V5MoRu4 (space group P4/mmm) by rev-vdW-DF2 → mean atomic volume 13.5 Å^3/atom
Rb2Pb3Te5 (space group C2/m, monoclinic) by r²SCAN → mean atomic volume 41.3 Å^3/atom